| formula | space group | system | theory | ¹⁴N principal hyperfine coupling constant (smallest in magnitude) [MHz] | intermediate-magnitude principal value of the ¹⁴N hyperfine tensor [MHz] | principal ¹⁴N hyperfine coupling constant of largest magnitude [MHz] | part of the ¹⁴N hyperfine constant a_iso due to core-electron spin polarization [MHz] |
|---|---|---|---|---|---|---|---|
| wurtzite AlN | - | N–Ga defect pair (N_i–Ga_Al), charge +1, spin 1, about Cs symmetry, nucleus: N with 1 N at 1.27 Å and 2 Al at 1.88 Å, part of the defect, 1.27 Å from the atom with the most spin | HSE06 | 8.25 | -12.5 | 34.3 | -21.8 |
| h-BN | P63/mmc | Mg on B's site next to O on N's site, at the measured lattice, charge +1, spin 1/2, about Cs symmetry, nucleus: N with 3 B at 1.44 to 1.45 Å, 2.43 Å from the atom with the most spin, mean of 2 alike, the higher in isotropic coupling's size of 2 such | HSE06 | 3.53 | 3.62 | 8.75 | -1.55 |